At the r2SCAN level, Al2 Ga1 Li3 O6 (Cm, #8) shows an electron effective mass of 0.41 m_e.